Computed values

V₄Ni [C2/m, no. 12] by RPA@r2SCAN -> heat of formation -0.04 eV per atom
BaSr₂ZrAl₂O₉ [P3̄m1, no. 164] by MS-B86bl -> density of states within about 0.4 eV of the Fermi energy 0.615 states/eV per atom, E_mix (ref. Sr₃ZrAl₂O₉ and Ba₃ZrAl₂O₉, both P3̄m1) 6.887 meV atom⁻¹